Calculated properties

Crystal	Theory	Remark	Result
Au(110) [Fm-3m]/MoO3(100) [Pnma] interface	r2SCAN+rVV10	this method failed a lab check: work of separation	work of separation 0.525 J/m²
KI(100) [Fm-3m]/Ba2OTe(001) [P4/nmm] interface	r2SCAN+rVV10	-	work of separation 0.420 J/m²; shortest distance across 3.58 Å; interface dipole 0.0939 eV